First-principles data

Formula; Case; Functional; Result
second transition state in the aqueous cleavage of the Si-N bond of Si(OH)3-NHSiH3 (a cluster model of silicon nitride) by water (helped by NH4⁺); "3 further explicit waters, etchant at 1 mol/L, associative path; at this point: 2 H transfers"; ωB97M-V/SMD//B3LYP-D4; "Si-N Wiberg bond order (bond to the leaving group) 0.43; intrinsic atomic orbital charge on the central Si 1.86 e; intrinsic atomic orbital charge on the leaving N -0.93 e"
third transition state for Si–N bond breaking in silicon nitride wet etching by aqueous NH3 (cluster model SiF3-NHSiH3); "3 further explicit waters, etchant at 1 mol/L, associative path; at this point: Si-N forms"; ωB97M-V/SMD//B3LYP-D4; "Si-N Wiberg bond order (bond to the leaving group) 0.50; intrinsic atomic orbital charge on the central Si 1.98 e; intrinsic atomic orbital charge on the leaving N -0.96 e; Si-N Wiberg bond order (forming bond) 0.07"
the seventh transition state in the aqueous cleavage of the Si-N bond of Si(NH2)2(OH)-NHSiH3 (a cluster model of silicon nitride) by water (helped by H3PO4); "3 further explicit waters, etchant at 1 mol/L, associative path; at this point: H transfer"; ωB97M-V/SMD//B3LYP-D4; "Si-N Wiberg bond order (bond to the leaving group) 0.47; intrinsic atomic orbital charge on the central Si 1.80 e; intrinsic atomic orbital charge on the leaving N -0.94 e"
first intermediate in the aqueous cleavage of the Si-N bond of Si(NHSiH3)2F-NHSiH3 (a cluster model of silicon nitride) by NH2OH (by its O); "3 further explicit waters, etchant at 1 mol/L, associative path; at this point: adduct"; ωB97M-V/SMD//B3LYP-D4; "Si-N Wiberg bond order (bond to the leaving group) 0.74; intrinsic atomic orbital charge on the central Si 1.75 e; intrinsic atomic orbital charge on the leaving N -1.18 e; Si-O Wiberg bond order (new bond) 0.47"
third transition state for Si–N bond breaking in silicon nitride wet etching by aqueous HF (cluster model Si(OH)3-N(SiH3)2); "3 further explicit waters, etchant at 1 mol/L, associative path; at this point: Si-N breaks"; ωB97M-V/SMD//B3LYP-D4; "Si-N Wiberg bond order (bond to the leaving group) 0.22; intrinsic atomic orbital charge on the central Si 1.93 e; intrinsic atomic orbital charge on the leaving N -1.13 e"
the third transition state in the aqueous cleavage of the Si-N bond of Si(NHSiH3)(NH2)2-NH2 (a cluster model of silicon nitride) by OH⁻; "3 further explicit waters, etchant at 1 mol/L, associative path; at this point: Si-N breaks"; ωB97M-V/SMD//B3LYP-D4; "Si-N Wiberg bond order (bond to the leaving group) 0.20; intrinsic atomic orbital charge on the central Si 1.74 e; intrinsic atomic orbital charge on the leaving N -0.81 e"
second transition state in the aqueous cleavage of the Si-N bond of SiCl(OH)2-NHSiH3 (a cluster model of nitride with leftover Cl) by H3PO4; "3 further explicit waters, etchant at 1 mol/L, associative path; at this point: 2 H transfers"; ωB97M-V/SMD//B3LYP-D4; "Si-N Wiberg bond order (bond to the leaving group) 0.66; intrinsic atomic orbital charge on the central Si 1.76 e; intrinsic atomic orbital charge on the leaving N -1.08 e"
first intermediate in the aqueous cleavage of the Si-N bond of Si(NH2)2F-NHSiH3 (a cluster model of silicon nitride) by acid hydrolysis with H3O⁺; "3 further explicit waters, etchant at 1 mol/L, associative path; at this point: adduct"; ωB97M-V/SMD//B3LYP-D4; "Si-N Wiberg bond order (bond to the leaving group) 0.82; intrinsic atomic orbital charge on the central Si 1.82 e; intrinsic atomic orbital charge on the leaving N -1.17 e; Si-O Wiberg bond order (new bond) 0.43"
fourth transition state in the aqueous cleavage of the Si-N bond of Si(NH2)3-N(SiH3)2 (a cluster model of silicon nitride) by water (helped by H2PO4⁻); "3 further explicit waters, etchant at 1 mol/L, associative path; at this point: Si-N breaks"; ωB97M-V/SMD//B3LYP-D4; "Si-N Wiberg bond order (bond to the leaving group) 0.22; intrinsic atomic orbital charge on the central Si 1.74 e; intrinsic atomic orbital charge on the leaving N -1.13 e"
second transition state in the aqueous cleavage of the Si-N bond of Si(NH2)2F-NHSiH3 (a cluster model of silicon nitride) by HF with HCl; "3 further explicit waters, etchant at 1 mol/L, its parts already together, associative path; at this point: H transfer"; ωB97M-V/SMD//B3LYP-D4; "Si-N Wiberg bond order (bond to the leaving group) 0.62; intrinsic atomic orbital charge on the central Si 1.86 e; intrinsic atomic orbital charge on the leaving N -1.08 e"
second intermediate in the aqueous cleavage of the Si-N bond of Si(NH2)3-NH2 (a cluster model of silicon nitride) by HF with HCl; "3 further explicit waters, etchant at 1 mol/L, its parts already together, associative path; at this point: adduct"; ωB97M-V/SMD//B3LYP-D4; "Si-N Wiberg bond order (bond to the leaving group) 0.47; intrinsic atomic orbital charge on the central Si 1.78 e; intrinsic atomic orbital charge on the leaving N -0.77 e; Si-F Wiberg bond order (new bond) 0.55"
first saddle point on the pathway for aqueous-phase Si–N cleavage by HF in a Si(NH2)2F–NH2 cluster representing silicon nitride; "3 further explicit waters, etchant at 1 mol/L, associative path; at this point: Si-F forms"; ωB97M-V/SMD//B3LYP-D4; "Si-N Wiberg bond order (bond to the leaving group) 0.88; intrinsic atomic orbital charge on the central Si 1.90 e; intrinsic atomic orbital charge on the leaving N -1.05 e; Si-F Wiberg bond order (forming bond) 0.06"
sixth intermediate in the aqueous cleavage of the Si-N bond of Si(NH2)2F-NHSiH3 (a cluster model of silicon nitride) by water (helped by H2PO4⁻); "3 further explicit waters, etchant at 1 mol/L, associative path; at this point: adduct"; ωB97M-V/SMD//B3LYP-D4; "Si-N Wiberg bond order (bond to the leaving group) 0.65; intrinsic atomic orbital charge on the central Si 1.80 e; intrinsic atomic orbital charge on the leaving N -1.19 e"
third transition state in the aqueous cleavage of the Si-N bond of Si(OSiH3)(NH2)2-NHSiH3 (a cluster model of silicon oxynitride) by acid hydrolysis with H3O⁺; "3 further explicit waters, etchant at 1 mol/L, associative path; at this point: 2 H transfers"; ωB97M-V/SMD//B3LYP-D4; "Si-N Wiberg bond order (bond to the leaving group) 0.78; intrinsic atomic orbital charge on the central Si 1.77 e; intrinsic atomic orbital charge on the leaving N -1.17 e"
third intermediate in the aqueous cleavage of the Si-N bond of Si(NH2)F2-NH2 (a cluster model of silicon nitride) by water; "3 further explicit waters, in pure water, associative path; at this point: adduct"; ωB97M-V/SMD//B3LYP-D4; "Si-N Wiberg bond order (bond to the leaving group) 0.44; intrinsic atomic orbital charge on the central Si 1.92 e; intrinsic atomic orbital charge on the leaving N -0.78 e; Si-O Wiberg bond order (new bond) 0.69"
first intermediate in the aqueous cleavage of the Si-N bond of Si(NHSiH3)2F-NHSiH3 (a cluster model of silicon nitride) by F⁻; "3 further explicit waters, etchant at 1 mol/L, associative path; at this point: adduct"; ωB97M-V/SMD//B3LYP-D4; "Si-N Wiberg bond order (bond to the leaving group) 0.69; intrinsic atomic orbital charge on the central Si 1.77 e; intrinsic atomic orbital charge on the leaving N -1.16 e; Si-O Wiberg bond order (new bond) 0.47"
first intermediate in the aqueous cleavage of the Si-N bond of Si(NH2)2F-NH2 (a cluster model of silicon nitride) by water; "3 further explicit waters, in pure water, associative path; at this point: adduct"; ωB97M-V/SMD//B3LYP-D4; "Si-N Wiberg bond order (bond to the leaving group) 0.73; intrinsic atomic orbital charge on the central Si 1.81 e; intrinsic atomic orbital charge on the leaving N -1.01 e; Si-O Wiberg bond order (new bond) 0.29"
first transition structure for scission of the Si-N bond of Si(NH2)3-N(CH3)SiH3, a molecular model of SiCN, by the F⁻ ion in water; "3 further explicit waters, etchant at 1 mol/L, associative path; at this point: Si-F forms"; ωB97M-V/SMD//B3LYP-D4; "Si-N Wiberg bond order (bond to the leaving group) 0.67; intrinsic atomic orbital charge on the central Si 1.72 e; intrinsic atomic orbital charge on the leaving N -1.02 e; Si-F Wiberg bond order (forming bond) 0.18"
eighth transition state in the aqueous cleavage of the Si-N bond of Si(NH2)3-NHSi(OH)3 (a cluster model of silicon nitride) by HF with H3O⁺; "3 further explicit waters, etchant at 1 mol/L, its parts already together, associative path; at this point: Si-N breaks"; ωB97M-V/SMD//B3LYP-D4; "Si-N Wiberg bond order (bond to the leaving group) 0.11; intrinsic atomic orbital charge on the central Si 1.82 e; intrinsic atomic orbital charge on the leaving N -1.03 e"
SiH(NH2)2-NHSiH3 dissolved in water; reactant state, dash marks the bond to be attacked; ωB97M-V/SMD//B3LYP-D4; "Si-N Wiberg bond order (bond to the leaving group) 0.76; intrinsic atomic orbital charge on the central Si 1.52 e; intrinsic atomic orbital charge on the leaving N -1.20 e; HOMO energy -9.382 eV; LUMO energy (may be a diffuse state) 0.957 eV"
the second intermediate in the aqueous cleavage of the Si-N bond of Si(OH)3-NH2 (a cluster model of silicon nitride) by OH⁻ with N(CH3)4⁺; "3 further explicit waters, etchant at 1 mol/L, its parts already together, associative path; at this point: adduct"; ωB97M-V/SMD//B3LYP-D4; "Si-N Wiberg bond order (bond to the leaving group) 0.38; intrinsic atomic orbital charge on the central Si 1.85 e; intrinsic atomic orbital charge on the leaving N -0.76 e"
third intermediate in the aqueous cleavage of the Si-N bond of Si(NH2)3-N(CH3)SiH3 (a cluster model of SiCN) by HF2⁻; "3 further explicit waters, etchant at 1 mol/L, associative path; at this point: adduct"; ωB97M-V/SMD//B3LYP-D4; "Si-N Wiberg bond order (bond to the leaving group) 0.36; intrinsic atomic orbital charge on the central Si 1.75 e; intrinsic atomic orbital charge on the leaving N -0.80 e; Si-F Wiberg bond order (new bond) 0.48"
first intermediate in the aqueous cleavage of the Si-N bond of Si(NH2)2F-NHSiH3 (a cluster model of silicon nitride) by HF with H3PO4; "3 further explicit waters, etchant at 1 mol/L, its parts already together, associative path; at this point: adduct"; ωB97M-V/SMD//B3LYP-D4; "Si-N Wiberg bond order (bond to the leaving group) 0.81; intrinsic atomic orbital charge on the central Si 1.87 e; intrinsic atomic orbital charge on the leaving N -1.18 e"
second transition state in the aqueous cleavage of the Si-N bond of SiF3-N(SiH3)2 (a cluster model of silicon nitride) by HF with HCl; "3 further explicit waters, etchant at 1 mol/L, its parts already together, associative path; at this point: H transfer"; ωB97M-V/SMD//B3LYP-D4; "Si-N Wiberg bond order (bond to the leaving group) 0.62; intrinsic atomic orbital charge on the central Si 2.02 e; intrinsic atomic orbital charge on the leaving N -1.23 e"
second transition state in the aqueous cleavage of the Si-N bond of Si(SiH3)(NH2)2-NHSiH3 (a cluster model of silicon-rich nitride) by HF2⁻; "3 further explicit waters, etchant at 1 mol/L, associative path; at this point: Si-F forms"; ωB97M-V/SMD//B3LYP-D4; "Si-N Wiberg bond order (bond to the leaving group) 0.67; intrinsic atomic orbital charge on the central Si 1.45 e; intrinsic atomic orbital charge on the leaving N -1.19 e; Si-F Wiberg bond order (forming bond) 0.20"
third transition state in the aqueous cleavage of the Si-N bond of Si(NHSiH3)2(OH)-NHSiH3 (a cluster model of silicon nitride) by HF with H3O⁺; "3 further explicit waters, etchant at 1 mol/L, its parts already together, associative path; at this point: Si-N breaks"; ωB97M-V/SMD//B3LYP-D4; "Si-N Wiberg bond order (bond to the leaving group) 0.14; intrinsic atomic orbital charge on the central Si 1.88 e; intrinsic atomic orbital charge on the leaving N -1.00 e"
fifth transition state in the aqueous cleavage of the Si-N bond of Si(NH2)2(OH)-NHSiH3 (a cluster model of silicon nitride) by water (helped by NH3); "3 further explicit waters, etchant at 1 mol/L, associative path; at this point: Si-N breaks"; ωB97M-V/SMD//B3LYP-D4; "Si-N Wiberg bond order (bond to the leaving group) 0.22; intrinsic atomic orbital charge on the central Si 1.77 e; intrinsic atomic orbital charge on the leaving N -0.96 e"
third intermediate in the aqueous cleavage of the Si-N bond of Si(NH2)3-NHSiH3 (a cluster model of silicon nitride) by HF2⁻; "3 further explicit waters, etchant at 1 mol/L, associative path; at this point: adduct"; ωB97M-V/SMD//B3LYP-D4; "Si-N Wiberg bond order (bond to the leaving group) 0.36; intrinsic atomic orbital charge on the central Si 1.76 e; intrinsic atomic orbital charge on the leaving N -0.96 e; Si-F Wiberg bond order (new bond) 0.49"
second intermediate in the aqueous cleavage of the Si-N bond of Si(NH2)2-NH in the ring Si(NH2)2NH(SiH2NH) (a cluster model of silicon nitride) by water; "3 further explicit waters, in pure water, associative path; at this point: adduct"; ωB97M-V/SMD//B3LYP-D4; "Si-N Wiberg bond order (bond to the leaving group) 0.38; intrinsic atomic orbital charge on the central Si 1.73 e; intrinsic atomic orbital charge on the leaving N -0.97 e; Si-O Wiberg bond order (new bond) 0.75"
the sixth intermediate in the aqueous cleavage of the Si-N bond of Si(NH2)3-NHSiH3 (a cluster model of silicon nitride) by H2SO4; "3 further explicit waters, etchant at 1 mol/L, its parts already together, associative path; at this point: adduct"; ωB97M-V/SMD//B3LYP-D4; "Si-N Wiberg bond order (bond to the leaving group) 0.46; intrinsic atomic orbital charge on the central Si 1.72 e; intrinsic atomic orbital charge on the leaving N -0.93 e"
the third transition state in the aqueous cleavage of the Si-N bond of Si(NH2)3-NH2 (a cluster model of silicon nitride) by two HF; "3 further explicit waters, etchant at 1 mol/L, its parts already together, associative path; at this point: Si-N breaks"; ωB97M-V/SMD//B3LYP-D4; "Si-N Wiberg bond order (bond to the leaving group) 0.06; intrinsic atomic orbital charge on the central Si 1.89 e; intrinsic atomic orbital charge on the leaving N -0.87 e"
second saddle point on the path by which water, aided by NH3, cleaves the Si–N bond of the silicon nitride model compound Si(NHSiH3)3-NH2 in aqueous solution; "3 further explicit waters, etchant at 1 mol/L, associative path; at this point: H transfer"; ωB97M-V/SMD//B3LYP-D4; "Si-N Wiberg bond order (bond to the leaving group) 0.60; intrinsic atomic orbital charge on the central Si 1.70 e; intrinsic atomic orbital charge on the leaving N -0.89 e"